Simulation summary

Formula  Space group  System  Theory  Remark  E$_{form}$ [eV atom⁻¹]  lab value
InPt$_8$  I4/mmm  -  vdW-DF-C09  doubtful: it includes the strain energy of another functional's geometry  -0.16  -
Cr3S4-type Co$_3$Se$_4$  -  -  hybrid DFT (HSE06)  -  -0.46  Co0.75Se (alloy, γ): formation enthalpy = -71.4 kJ/mol (873 K result recalculated to 298 K with estimated heat capacity, isopiestic vapour pressure)
Pd$_4$Ge  Cmmm  -  hybrid DFT (HSE06)  doubtful: it includes the strain energy of another functional's geometry  -0.49  -
ZrNi5Pt3  Imm2  -  DFT (PBEsol)  -  -0.34  -
ordered In$_{0.5}$Ga$_{0.5}$Se$_{0.75}$Te$_{0.25}$  Pm  ultrathin sheet, 1 layer  vdW-DF  -  -0.50  -
Sc2InN3  Pmmn  -  r2SCAN+D3(BJ)+SOC  -  -1.49  -
Zr4AgZn  P4/mmm  -  r2SCAN+SOC  -  -0.16  -
Zr$_4$SiC$_2$  Cmcm  -  vdW-DF3-opt2  -  -0.87  -
Fe2Rh6B  Fm-3m  -  DFT (PBEsol)  -  -0.08  -
VNb$_4$Ta$_3$Zr$_4$N$_4$  I4mm  -  DFT (r2SCAN)  -  -0.95  -
RbScGeBr6  P312  -  PET-MAD-S 1.6+D3(BJ) (machine-learned potential)  -  -1.70  -
CdPb$_2$I$_6$  P$\bar{3}$1m  -  r2SCAN+D3(BJ)  -  -0.97  -
Zn$_3$AuAgRh  I4/mmm  -  rev-vdW-DF2  doubtful: it includes the strain energy of another functional's geometry  -0.24  -
BaSrMgS2Br2  Cmcm  -  MS2  doubtful: it includes the strain energy of another functional's geometry  -2.09  -
GaAu  Pnma  -  r2SCAN+SOC  doubtful: it includes the strain energy of another functional's geometry  -0.24  -
In$_2$CaTe$_4$  I422  -  DFT (r2SCAN)  -  -0.80  -
W$_3$S$_5$Te  Cm  -  rev-vdW-DF2  -  -0.80  -
In$_2$AlCu$_9$  Immm  -  vdW-DF3-opt2  doubtful: it includes the strain energy of another functional's geometry  -0.03  -
Y2NiGe2  C2/m  -  OFR2  doubtful: it includes the strain energy of another functional's geometry  -0.88  -
In$_2$RuZr$_6$  P$\bar{6}$2m  -  hybrid DFT (HSE06)  -  -0.37  -
Ni5GaSe2  I4/mmm  sheet, 1 layer  vdW-DF-cx  doubtful: it includes the strain energy of another functional's geometry  -0.24  -
BiAu$_4$Na$_2$Rb$_6$Sb$_3$  Cm  -  DFT (PBEsol)  -  -0.41  -
CrNbS$_5$  P2$_1$/m  -  r2SCAN+rVV10  -  -1.01  -
Sb2SSeTe  C2/m  -  DFT-LDA  -  -0.24  -